formula, space group, case, theory, remark, result
"H atom transfer from adsorbed RuO₃(OH) to the Al-terminated RuAl(100) surface, leaving RuO₄*", -, -, RPBE//rev-vdW-DF2, this method puts whole depositions too far uphill; the surface itself rearranges, ΔEr (each adsorbed species calculated separately) 0.54 eV
La2O3, P-3m1, "A-type structure, in shear on (11-20) along [0001], other stresses relaxed", r2SCAN meta-GGA, "the indices depend on the axes' setting, which may be turned 180° about c from the usual one; on a k-mesh that may miss the band edges", calculated band-gap energy under 0% shear deformation 4.22 eV; calculated band-gap energy under 1.4% shear deformation 4.20 eV; calculated band-gap energy under 3.5% shear deformation 4.17 eV; calculated band-gap energy under 7% shear deformation 4.10 eV; calculated band-gap energy under 10.5% shear deformation 4.03 eV; calculated band-gap energy under 14% shear deformation 3.96 eV
Nb-doped 2H-MoSe₂ (P63/mmc) with 4.17% of Mo sites substituted (6.7×10²⁰ cm⁻³), -, "periodically doped bulk layered solid, neutral dopants, cell held at the pristine r2SCAN+rVV10 size and shape, no spin-orbit interaction", HSE06 on r2SCAN+rVV10 geometries, not checked against measurements; the sampled k-points may miss some valleys, E_VBM − EF 0.285 eV; E_CBM − EF 1.607 eV
the reaction AlBrI* → AlBr* + I* on Al/Sc-terminated Al3Sc(111), -, -, optB88-vdW//rev-vdW-DF2, the same calculation in rev-vdW-DF2 missed its lab check, activation barrier relative to the adsorbed reactant 0.07 eV
"loss of one H atom from adsorbed CHNH₂ to the Co/Si-terminated CoSi₂(110) surface, leaving CHNH* and H*", -, -, harmonic transition-state theory on optB88-vdW//rev-vdW-DF2, the same calculation in rev-vdW-DF2 missed its lab check on barriers, "log10 of the rate constant of the forward reaction in s⁻¹ at 200 °C 4.7; log10 of the rate constant of the forward reaction in s⁻¹ at 300 °C 6.1; log10 of the rate constant of the forward reaction in s⁻¹ at 400 °C 7.2; log10 of the site-normalized backward rate constant in s⁻¹ at unit coverages, 300 °C 3.1"
the I2 stacking fault on (0001) in a random wurtzite Zn0.833Cd0.167O alloy, -, without segregation, r2SCAN meta-GGA, this method missed its lab check, stacking-fault energy γSF 69.7 mJ/m²
wurtzite GaN with 12.5% Mg and 12.5% Hf on the cation sublattice, -, "stress-free, Ga₃₆Mg₆Hf₆N₄₈ SQS supercell, one configuration", r2SCAN+rVV10, -, effective coordination number of gallium 3.9; mean bond length around Ga 1.952 Å; effective coordination number of hafnium 4.0; mean bond length around Hf 2.040 Å; effective coordination number of magnesium 4.0; mean bond length around Mg 2.058 Å
gas-phase reaction Ru(chd)(CO)2 + SiH3NHSiH3 → RuH(N(SiH3)2)(chd)(CO)2, -, "second reactant: a molecular model of an imide bridge; surface modeled: silicon nitride; chd: 1,3-cyclohexadiene", ωB97X-D3(BJ), -, Hirshfeld stockholder charge of the first reactant's ruthenium atom 0.30 e; internuclear distance of the reacting H–N bond in the second reactant 1.01 Å; Mayer bond index for the H-N bond that reacts in the second reactant 0.91
the gas-phase ion-pair formation e⁻ + SiI4 → SiI3⁺ + I⁻ + e⁻, -, -, B2GP-PLYP-D3(BJ)//ωB97X-D3(BJ), not checked against measurements, 0 K thermochemical threshold energy 7.05 eV
monoclinic ZrO₂, "P2₁/c, monoclinic", "Pb substituting for Zr (PbZr), charge -2, atom: Pb with 7 O at 2.26 to 2.56 Å, part of the defect", HSE06 ΔSCF on r2SCAN geometries, "such values missed their lab check, which had only other elements; the frozen core may make Pb's shifts too large", Pb 4f core-level shift with respect to Pb_Zr in the 0 charge state -1.84 eV
one Ta atom on free-standing pristine monolayer 1T-TiS2, -, -, HSE06+rVV10 on r2SCAN+rVV10 geometries, not checked against measurements; a lower state that displaces an atom of the sheet isn't counted, "Eb for penetration through the sheet, from the most stable site 1.57 eV"
"I atom transfer from adsorbed SiCl₂I to the Si-terminated TaSi₂(101̄2) surface, leaving SiCl₂*", -, -, r2SCAN+rVV10//rev-vdW-DF2, not checked against measurements; the surface itself rearranges, ΔEr (each adsorbed species calculated separately) -0.45 eV
P solute at the fcc Rh Σ5 (001) twist grain boundary, -, Γ = 1/0.72 atoms/nm², DFT (PBEsol), only its sign in r2SCAN was checked against measurements, "Rice-Wang strengthening energy per solute atom (positive = strengthening, negative = embrittling), solute in its most stable site on either fracture surface -1.36 eV"
aqueous [Ga(H2PO4)2(H2O)4]⁺, -, "octahedral, singlet, ligand bound by 2 phosphoryl O, protonated at phosphoryl O ×4; ligand, in any protonation state: phosphate", B3LYP-D4/C-PCM with no outer waters, -, largest harmonic wavenumber 3790 cm-1
isolated neutral Ag–Tl diatomic system, -, "lowest state found, E(AB) − E(A) − E(B)", scalar-relativistic ωB97M-V, not checked against measurements, interatomic potential energy U(r) at r = 0.9 Å 502.0 eV; interatomic potential energy U(r) at r = 1 Å 321.5 eV; interatomic potential energy U(r) at r = 1.1 Å 208.7 eV
gaseous Si(NH2)(OMe)2, -, name: amidodimethoxosilicon, CCSD(T)//ωB97X-D3(BJ), not checked against measurements, vertical ionization potential 7.54 eV; adiabatic ionisation energy 5.79 eV; EA_v 0.44 eV; adiabatic electron affinity (EA_a) 1.24 eV; vertical detachment energy (VDE) of the anion 2.14 eV